Formula  Symmetry  Functional  Remark  Mixing energy relative to InAs and InSb in the F-43m structure [meV/atom]
In4Sb3As  P-43m  hybrid DFT (HSE06)  doubtful: it includes the strain energy of another functional's geometry  17.49